[CHGNet 0.3.0+D3(BJ) (machine-learned potential)] SnTiZrHfS8, sheet: energy of mixing from Hf2TiSnS8 and Zr2TiSnS8 as such sheets = 0.325 meV/atom